First-principles data

compound; symmetry; functional; atomic volume [Å^3/atom]
NaAgZn2In2S6; No. 6; PET-MAD-S 1.6 (machine-learned potential); 23.4